Ca3MgNb2O9 in P21/c / r2SCAN meta-GGA / formation energy relative to the convex hull: 0.0 meV atom⁻¹ / cohesive energy: 6.31 eV atom⁻¹ / mass density: 4.40 g/cm3